Calculated properties

[r2SCAN+rVV10 with HSE06 band edges] BeSiN2(010)/SnO2(100) heterojunction, lattice match 2: valence offset (film less substrate) = 1.11 eV, conduction offset (film less substrate) = 4.76 eV
[r2SCAN+rVV10 with HSE06 band edges] Li2Te(111)/hexagonal MoTe2(0001) heterojunction: valence offset (film less substrate) = 0.240 eV, conduction offset (film less substrate) = 1.95 eV